r2SCAN run on As12ScTi10 (P31m) finished: mass per unit volume = 5.64 g/cm³, decomposition energy (negative if stable) = 34 meV per atom, atomisation energy per atom = 4.74 eV atom⁻¹, electronic density of states at the Fermi level N(E_F) = 0.61 per eV per atom
r2SCAN run on TiCuAl3 (P4/mmm) finished: mass per unit volume = 4.27 g/cm³, atomisation energy per atom = 4.25 eV atom⁻¹, electronic density of states at the Fermi level N(E_F) = 0.32 per eV per atom
PBE run on CsCl-type CdY finished: mass per unit volume = 6.33 g/cm³, decomposition energy (negative if stable) = -100 meV per atom, atomisation energy per atom = 2.83 eV atom⁻¹, electronic density of states at the Fermi level N(E_F) = 1.18 per eV per atom
r²SCAN+rVV10 run on Ca25Mg2O27 (R-3m) finished: mass per unit volume = 3.42 g/cm³, decomposition energy (negative if stable) = 27 meV per atom, atomisation energy per atom = 5.75 eV atom⁻¹
r2SCAN run on Cu2Dy2Ge5Ni (P4mm) finished: mass per unit volume = 8.41 g/cm³, decomposition energy (negative if stable) = 121 meV per atom, electronic density of states at the Fermi level N(E_F) = 0.20 per eV per atom
r²SCAN+rVV10 run on HgMgO2 (R-3m) finished: mass per unit volume = 8.12 g/cm³, decomposition energy (negative if stable) = 1 meV per atom, atomisation energy per atom = 3.80 eV atom⁻¹
r2SCAN run on aluminum antimonate (P-421m) finished: mass per unit volume = 5.76 g/cm³, decomposition energy (negative if stable) = -106 meV per atom, atomisation energy per atom = 5.23 eV atom⁻¹
r2SCAN run on cubic Laves phase LaPt2 finished: mass per unit volume = 14.71 g/cm³, decomposition energy (negative if stable) = 12 meV per atom, atomisation energy per atom = 6.24 eV atom⁻¹, electronic density of states at the Fermi level N(E_F) = 0.30 per eV per atom
r2SCAN run on Al3NiPd2 (Cmmm) finished: mass per unit volume = 7.27 g/cm³, decomposition energy (negative if stable) = 45 meV per atom, atomisation energy per atom = 4.74 eV atom⁻¹, electronic density of states at the Fermi level N(E_F) = 0.31 per eV per atom
r²SCAN+rVV10 run on CsF3Sc (R-3m) finished: mass per unit volume = 4.68 g/cm³, atomisation energy per atom = 4.93 eV atom⁻¹
r2SCAN run on indium hydroxide (R3c) finished: mass per unit volume = 4.24 g/cm³, decomposition energy (negative if stable) = 43 meV per atom, atomisation energy per atom = 3.89 eV atom⁻¹; vs measured: In(OH)3 (dzhalindite, Im-3): density = 4410 kg/m³
r²SCAN+rVV10 run on Mg2Na3O6Sb (C2/m) finished: mass per unit volume = 4.27 g/cm³, decomposition energy (negative if stable) = -40 meV per atom, atomisation energy per atom = 4.54 eV atom⁻¹
r2SCAN run on Al3C4ScSi (P3m1) finished: mass per unit volume = 3.30 g/cm³, decomposition energy (negative if stable) = 62 meV per atom, atomisation energy per atom = 5.93 eV atom⁻¹
r2SCAN run on Li4CaCdO4 (P-3m1) finished: mass per unit volume = 3.96 g/cm³, atomisation energy per atom = 4.15 eV atom⁻¹
PBEsol run on Pd2Se3Tl (R-3m) finished: mass per unit volume = 7.86 g/cm³
r2SCAN run on copper thiophosphate (Pmn21) finished: mass per unit volume = 4.24 g/cm³, decomposition energy (negative if stable) = -65 meV per atom, atomisation energy per atom = 3.73 eV atom⁻¹